Calculated properties

| Formula | Symmetry | Theory | V/N [Å³ per atom] |
|---|---|---|---|
| TaNbP2 | P3m1, #156 | DFT (PBEsol) | 18.8 |